Calculated properties

formula & space group & functional & remark & E$_{mix}$ (ref. ZnTe and PbTe, both F$\bar{4}$3m) [meV atom⁻¹] \\
\hline
tetragonal PbTe$_{2}$Zn & #115 & LDA & doubtful: the cell and its end members may not have kept one structure & 63.28 \\